Within r2SCAN with HSE06 band edges, the point defect Rh$_\text{Ge}$ in diamond-cubic Ge (remark: a further charge may be stable; this method missed its lab check) is found to have a lowest stable charge of -1 e.
the gas-phase dissociative ionization e⁻ + HfF(NMe2) → Hf(NMe2) + F⁺ + 2 e⁻ was studied in PBE0-D3(BJ)//ωB97X-D3(BJ) (remark: not checked against measurements), where its thermochemical threshold energy at 0 K equals 24.12 eV.
RhLaGe$_3$ in I4mm (r2SCAN structure) was studied in LAK + Boltzmann transport with a constant relaxation time (remark: the same calculation in r2SCAN missed its lab check on Hall coefficients for a constant mean free path), where its ordinary weak-field Hall coefficient at 295 K (negative if electron-like) (field along a) equals 2.26 ×10⁻¹⁰ m³/C, its ordinary weak-field Hall coefficient at 295 K (negative if electron-like) (field along c) equals 5.03 ×10⁻¹⁰ m³/C and its ordinary weak-field Hall coefficient at 295 K (negative if electron-like) (averaged over directions) equals 3.18 ×10⁻¹⁰ m³/C.
the gas-phase ion-pair formation e⁻ + SiF(OMe)2 → Si(OMe)2⁺ + F⁻ + e⁻ was studied in r2SCAN-D4//ωB97X-D3(BJ) (remark: not checked against measurements), where its thermochemical threshold energy at 0 K equals 9.76 eV.
Within r2SCAN ΔSCF, Sn$_\text{Hf}$–F$_\text{i}$ in monoclinic HfO$_2$ (charge -3, atom: Sn with 7 O at 2.23 to 2.63 Å and 1 F at 2.52 Å, part of the defect) (remark: such values missed their lab check, which had only other elements) is found to have a core-level Sn 3d binding-energy shift (relative to Sn on Hf's site at charge 0) of -2.29 eV, an initial-state part of the Sn 3d shift (relative to Sn on Hf's site at charge 0) of -2.16 eV and a final-state (screening) part of the Sn 3d shift (relative to Sn on Hf's site at charge 0) of -0.13 eV.
a single Ru adatom on Ru(0001) with Ge in a quarter of its top layer was studied in transition-state theory on PBEsol (remark: not checked against measurements; the added element's arrangement is assumed; the prefactor is assumed, and may be tenfold off), where its rate per path of exchange with a surface atom (25 °C) equals 1.3 s⁻¹, its rate per path of exchange with a surface atom (100 °C) equals 420 s⁻¹, its rate per path of exchange with a surface atom (250 °C) equals 310000 s⁻¹ and its rate per path of exchange with a surface atom (400 °C) equals 1.2e+07 s⁻¹.
Sn$_2$Al$_2$Sr$_3$ in Immm (r2SCAN structure, axes a < b < c) was studied in LAK, where its ballistic conductance per area (across the (001) plane) equals 0.0528 ×10¹⁵ S/m², its ballistic conductance per area (across the (100) plane) equals 0.206 ×10¹⁵ S/m², its ballistic conductance per area (across the (010) plane) equals 0.183 ×10¹⁵ S/m², its ballistic conductance per area (across the (110) plane) equals 0.201 ×10¹⁵ S/m², its ballistic conductance per area (across the (101) plane) equals 0.202 ×10¹⁵ S/m² and its ballistic conductance per area (across the (011) plane) equals 0.178 ×10¹⁵ S/m².
Within r2SCAN+rVV10, the reaction Al-O + H2O → Al-OH + H-O of one molecule with one Al-O bond in Zr$_2$Al$_2$O$_7$ in non-crystalline form (at one 1.81 Å bond picked as typical, with the attacked Al bonded to 5 O, and the leaving O to 1 Al and 2 Zr at angles of 112° and 133° to the bond) (remark: a learned potential made the glass; other bonds change too; rough, as the saddle's unstable mode wasn't resolved; the attacked bond doesn't fully break; a higher saddle may lie on the way) is found to have a zero-point correction to the transition-state energy (relative to the free gas and the empty glass) of 0.07 eV.